Simulation summary

1. NaSbO₃ [Cmcm, #63], under uniaxial strain of +2% in the [010] direction, other dimensions fixed: DFT-r2SCAN effective mass of electrons 0.45 m0
2. LaInWO₆ [P312, #149]: DFT-PBEsol effective mass of electrons 0.74 m0
3. Tl₂MnSiS₄ [I4̄2m, #121], same cell size and shape as Tl₂MnSiSe₄: HISS effective mass of electrons 0.33 m0
4. GaSeF [P6₃mc, #186]: DFT-r2SCAN effective mass of electrons 0.07 m0
5. Ca₈Te₃SeH₈ [C2/m, #12]: DFT-r2SCAN (remark: doubtful) effective mass of electrons 0.44 m0
6. C12H8AgN5O3 [C2], at 4.5 GPa: HSE06+D3(BJ) effective mass of electrons 1.74 m0
7. C₁₆H₂₈N₂S₂Zn [C2, #5]: rev-vdW-DF2 effective mass of electrons 3.25 m0
8. Cs₂CdSi [Cmcm, #63], same cell size and shape as Cs₂ZnSi: DFT-r2SCAN (remark: doubtful) effective mass of electrons 0.49 m0
9. alpha-TeO₂: SCAN+rVV10 effective mass of electrons 0.94 m0
10. Sc₂S₂Se [Immm, #71], under +4.5% shear between [001] and [100]: DFT-PBEsol (remark: doubtful) effective mass of electrons 0.42 m0
11. BaLa2O4 [Cmcm], +1.5% uniaxial strain along [100], other dimensions held: DFT-PBEsol effective mass of electrons 0.78 m0
12. Al₆BP₇ [R3m, #160]: DFT-r2SCAN effective mass of electrons 0.21 m0
13. monoclinic Ga₂Se₃, under +3.6% shear between [100] and [010]: DFT-r2SCAN effective mass of electrons 0.18 m0
14. BaZnGe₂O₆ [R3̄, #148], same cell size and shape as SrZnGe₂O₆: WC effective mass of electrons 0.37 m0
15. Pb₂Ag₂Bi₂Se₃S₃ [Pm, #6]: DFT-r2SCAN effective mass of electrons 0.32 m0
16. BSc₃N₄ [Imm2, #44]: DFT-PBEsol (remark: doubtful) effective mass of electrons 0.50 m0
17. Na2LiBi3ZrS8 [C2/m]: DFT-r2SCAN effective mass of electrons 0.45 m0
18. LuSc3C3 [Cc]: AM05 (remark: doubtful: the gap is so narrow that the bands may be inverted) effective mass of electrons 0.12 m0
19. MgPb₃SnS₅ [R3m, #160]: DFT-r2SCAN effective mass of electrons 0.28 m0
20. NaCuCdS₂ [P3m1, #156]: DFT-r2SCAN effective mass of electrons 0.17 m0
21. BaBi₂PdO₅ [P4/mbm, #127]: AM05 (remark: doubtful) effective mass of electrons 1.26 m0
22. ZnMn2TiO6 [R3]: DFT-PBEsol (remark: doubtful) effective mass of electrons 1.70 m0
23. GaAlN2 [Cm], +1.5% biaxial strain in the (100) plane, other dimensions held: DFT-PBEsol effective mass of electrons 0.23 m0
24. AlPTe₂Se₂ [P1, #1]: MS-PBEl effective mass of electrons 0.70 m0
25. BeCdHgSe₃ [Cm, #8]: MN12-SX effective mass of electrons 0.14 m0
26. H₃GaNF₃ [Aem2, #39], (010)-plane biaxial strain: +2.25%: WC effective mass of electrons 0.55 m0
27. C₆H₉N₃S₂ [P2₁, #4], (001)-plane biaxial strain: -1.5%: OFR2 effective mass of electrons 2.03 m0
28. AgAuAl₂O₄ [C2, #5]: MGGAC effective mass of electrons 0.70 m0
29. C2Cl4N3P [Cmcm], at 0.5 GPa: rVV10 (remark: doubtful) effective mass of electrons 3.28 m0
30. α′-Ga₂S₃ [Cc, #9], (001)-plane biaxial strain: +3.6%: DFT-HSE06 effective mass of electrons 0.30 m0
31. BiAsSe3 [P21/m]: PBEsol+D3(BJ) effective mass of electrons 0.15 m0
32. ZnAl₂Se₄ [R3̄m, #166]: DFT (LDA) effective mass of electrons 0.14 m0